Computed values

Task: estimate the RPBE result for Al3Pd2 (P-3m1) (D5₁₃ structure, uniaxial tension along [10-10], all other stress components relaxed) (remark: the same calculation in r2SCAN missed its lab check).
Answer: theoretical tensile strength, taken at the first true-stress peak 12.4 GPa

Task: estimate the TASK result for an O vacancy close to the o-HfO2(100)/a-Al2O3 heterointerface (0.1 Å deep in the a-Al2O3 layer measured from interface 2, bonded to 2 Al and 2 Hf) (remark: one site in one model; shallow levels aren't counted; a lower structure may be missing).
Answer: favored charge state at EF = EV of orthorhombic HfO2 2 e and stable charge state with the Fermi level at the CBM of orthorhombic HfO2 -2 e